DFT results

Task: estimate the r2SCAN result for As4CdGa2Sn [I-42m].
Answer: shear modulus 34 GPa and Young's modulus 87 GPa

Task: estimate the r2SCAN result for Bi8In3Nb4WO28 [P1].
Answer: density 7.97 g/cm³, energy above competing phases 87 meV/atom and cohesive energy 5.09 eV/atom

Q: What does r2SCAN, against HSE06's band edges give for Sc(Ta) in weberite-type La3O7Ta?
A: The defect's acceptor level, above the valence-band top is 1.26 eV and the defect's deepest level, from the nearer band edge is 1.26 eV.

Task: estimate the r2SCAN result for TbPO4 [I41/amd] (remark: 4f moments left out).
Answer: magnetic moment 0.00 μB per atom

Task: estimate the r2SCAN result for the Ag4MgSc3(0001) surface [R-3m].
Answer: surface energy 1.20 J/m²

Q: What does r2SCAN+rVV10 give for InS3Sb [Pnma]?
A: The bulk modulus is 36 GPa.

Task: estimate the r2SCAN result for Cu2ZnIn2S5 [Cm].
Answer: shear modulus 28 GPa and Young's modulus 76 GPa

Task: estimate the r2SCAN result for a neutral O vacancy in GdVO3 [Pnma] (O-rich).
Answer: formation energy 6.06 eV